We ran DFT-PBEsol on Si on Mo's site in Mo3Al [Pm-3n] (remark: not checked against measurements) and found that its ΔEf relative to the most stable Si site (Mo-rich limit set by E_f = 0 for a native defect) is 3.31 eV, its ΔEf relative to the most stable Si site (Al-rich limit set by E_f = 0 for a native defect) is 0.59 eV and its formation energy relative to the most stable Si site, at the midpoint of the chemical potential range is 1.95 eV.
When a Si substitutional on Al (SiAl) in niobium trialuminide (Al3Nb) [I4/mmm] (Al(4d) site in the D0_22 phase) is calculated with DFT-PBEsol (remark: not checked against measurements), the ΔEf relative to the most stable Si site (Al-rich limit set by E_f = 0 for a native defect) is 0.00 eV, the ΔEf relative to the most stable Si site (Nb-rich limit set by E_f = 0 for a native defect) is 0.00 eV and the formation energy relative to the most stable Si site, at the midpoint of the chemical potential range is 0.00 eV.
When a Si substitutional on Al (SiAl) in Ni2Al3 [P-3m1] (Al(2d) site) is calculated with DFT-PBEsol (remark: not checked against measurements), the ΔEf relative to the most stable Si site (Ni-rich limit set by E_f = 0 for a native defect) is 0.05 eV, the ΔEf relative to the most stable Si site (Al-rich limit set by E_f = 0 for a native defect) is 0.08 eV and the formation energy relative to the most stable Si site, at the midpoint of the chemical potential range is 0.05 eV.
We ran DFT-PBEsol on a Si substitutional on Sc (SiSc) in scandium trialuminide (Al3Sc) [Pm-3m] (remark: not checked against measurements) and found that its ΔEf relative to the most stable Si site (Al-rich limit set by E_f = 0 for a native defect) is 0.30 eV, its ΔEf relative to the most stable Si site (Sc-rich limit set by E_f = 0 for a native defect) is 3.68 eV and its formation energy relative to the most stable Si site, at the midpoint of the chemical potential range is 1.99 eV.